Calculated properties

WC gives U2BiN2 in I4/mmm (+2.4% biaxial strain in the (001) plane, other dimensions held) an electronic density of states near the Fermi level (within about 0.2 eV) of 1.784 states/eV per atom, a spin polarization near the Fermi level of 95.32 % and a highest spin moment of any atom of 1.407 Bohr magnetons.
r2SCAN-L gives V2Se3 in R-3c (remark: not the ground state; doubtful) an electronic density of states near the Fermi level (within about 0.2 eV) of 0.911 states/eV per atom.